Calculated properties

As-for-Si substitution at the coincidence interface of N-terminated wurtzite AlN(000-1) on tetragonal MoSi2(110), most compressed Si site, solute density 1/0.71 nm⁻², coincidence cell 4:9, twist 0.1°, ε(AlN) = -2.8%, -3.1%; DFT (r2SCAN) (remark: not checked against measurements; an idealized interface, with no sites tried inside the AlN); energy of the segregated solute minus that of the solute on a substitutional site in bulk MoSi2 -0.19 eV